DFT results

ωB97M(2)//PBE0-D3(BJ) predicts that the gas-phase reaction PCl2 → PCl + Cl has a bond dissociation enthalpy at 298 K of 320.3 kJ mol⁻¹.
detailed balance with unit sticking on RPBE//rev-vdW-DF2 predicts that WOI3/t-WSi2(112) (Si-terminated) (remark: the same calculation in rev-vdW-DF2 missed its lab check on binding energies; the surface itself rearranges; some starts fell apart, so it may be short-lived) has a log₁₀ of the desorption rate coefficient in s⁻¹ at 200 °C of 0.9, a log₁₀ of the desorption rate coefficient in s⁻¹ at 300 °C of 4.1 and a log₁₀ of the desorption rate coefficient in s⁻¹ at 400 °C of 6.3.
transition-state theory on ωB97M-V//r²SCAN+rVV10 gives the reaction O-[C3H9Si]* + MoO2Cl2 → O-MoO2Cl* + [C3H9Si]Cl at a full inhibitor layer of hexamethyldisilazane (bound by SiMe3(NHSiMe3) + H* → SiC3H9* + SiC3H11N; 2.8 per nm²), less one molecule per cell, on amorphous SiO2 surface bearing 4.1 OH groups per nm² (1.45 nm² surface unit cell, gas-phase pressure of 10 Pa) (remark: not checked against measurements; one patch of a glass that a learned potential made; the slab has a lower form; with estimated vibrations) a log10 of net reaction events per site per second at 250 °C, disregarding competing reactions of -8.4, a log10 of net reaction events per site per second at 400 °C, disregarding competing reactions of -6.6 and a log10 of net reaction events per site per second at 550 °C, disregarding competing reactions of -5.4.
ωB97M-V//ωB97X-D3(BJ) predicts that gaseous PdI⁺ (cation of: palladium monoiodide) (remark: a ground state's spin is unsure) has a GS spin multiplicity of 3.
PBEsol ΔSCF on r²SCAN+rVV10 geometries gives an N atom (bonded to H, N and C, and to W of the surface) of intact adsorbed 1,2,4-triazole on W(110) (clean surface) (areal coverage of 0.88 per square nanometer) (remark: not checked against measurements) a core-level N 1s binding-energy shift (relative to N bonded to H, C and N in gaseous triazole, after adding the adsorbate-free surface's work function) of -2.13 eV.
transition-state theory on r²SCAN+rVV10 gives the reaction Zr(NMe2)4 → Zr(NMe2)3* + NMe2* (Zr(NMe2)4 = tetrakis(dimethylamido)zirconium) at a full inhibitor layer of acetic acid (bound by AcOH + OH* → C2H3O2* + H2O; 4.5 per nm²), less one molecule per cell, on hydroxylated m-ZrO2(-111) with 4.5 × 10¹⁴ bridging OH/cm² (1.33 nm² surface unit cell, gas-phase pressure of 10 Pa) (remark: not checked against measurements; from a constrained structure, not a true saddle; with estimated vibrations) a log10 of the forward prefactor in s⁻¹ at 250 °C, with the adsorbed state as the initial state of 10.1 and a log10 of the forward rate constant from the adsorbed state (s⁻¹) at 250 °C of 0.6.
HSE06 hybrid DFT gives wurtzite Ga0.75Sc0.25N with La on 12.5% of the cation sites (stress-free, one quasi-random Ga30Sc12La6N48 cell) (remark: the same calculation in r2SCAN+rVV10 missed its lab check) a high-frequency relative permittivity ε_∞ perpendicular to c of 5.71 and an ε_zz^∞ (z ∥ c) of 5.85.
rev-vdW-DF2 gives CH2CHCH* → CHCHCH* + H* on Al/Ir-terminated IrAl(110) (remark: not checked against measurements) a surface reaction energy ΔE, each adsorbate in its own cell of -0.42 eV.
rev-vdW-DF2 on r²SCAN+rVV10 geometries predicts that one NO molecule in organosilicate glass (SiCOH) with CH2 as a quarter of its bridges (modelled as Si32C16O48H32) (at one cell's bottleneck, in a ring of 7 Si, 1 C and 6 O atoms, centred 2.06 Å from the nearest atom of the undisturbed glass, closest contact O to H 2.13 Å) (remark: not checked against measurements; the glass is a bond-switching model; the search can miss sites where the gas takes an electron or reacts) has an overall permeation barrier along the optimal minimum-energy path (MEP) through the glass, referenced to the isolated gas species of 0.93 eV and an E_TS − E_min for diffusion (TS: highest point of the easiest path through the glass, min: lowest-energy site) of 1.25 eV.
PBEsol ΔSCF on HSE06 geometries predicts that a Si atom (bonded to 1 O at 1.68 Å and 2 Si at 2.37 to 2.41 Å; 1.4 Å from the defect's centre; 0.6 Å into the Si0.75Ge0.25 from the interface) at an O vacancy (charge 0; 0.2 Å into the Si0.75Ge0.25 from the interface) in a stack of SiO2 on Si0.75Ge0.25(001) strained to Si (remark: atoms' shifts narrowly missed their lab check; one small model of the interface; the alloy is an ordered stand-in; the frozen core made Si's shifts 12% too large in test molecules) has a ΔE_B(Si 2p) relative to the same atom in the defect-free system of -0.64 eV, an initial-state contribution to the Si 2p core-level shift relative to the same atom without the defect of -0.09 eV and a screening part of the defect-induced Si 2p core-level shift (same atom, with vs. without the defect) of -0.55 eV.
ωB97X-D3(BJ) gives the gas-phase reaction Al(CH3CH(CH3)O)(CH3)2 + Si(OH)2(OSiH3)2 → Al(OSi(OH)(OSiH3)2)(CH3CH(CH3)O)(CH3) + CH4 (second reactant: a molecular model of a geminal silanol; surface modeled: silica) (remark: the new group bends back onto the metal, which a surface may not allow) an Al–O internuclear separation for the new bond in the first-listed product of 1.71 angstrom, a Mayer bond index for the Al-O bond formed in the first product of 1.06 and a Hirshfeld charge q(Al) in the first product of 0.58 e.
r²SCAN-D4//ωB97X-D3(BJ) gives the gas-phase dissociative electron attachment e⁻ + ScCl2(OiPr) → ScCl2⁻ + OiPr (remark: not checked against measurements) a thermochemical reaction threshold ΔE(0 K) of 3.64 eV.